First-principles data

1. Sr4Ni2Mn2O11 (strontium nickel manganese oxide) (space group No. 166): r2SCAN site magnetic moment (max.) 1.60 μ_B, J_s 0.00 T, FM stabilisation energy against the most favourable competing order -105 meV per magnetic atom